* Sn2CdTi2Hf7 (P4/mmm): r2SCAN calculated band gap 0.00 eV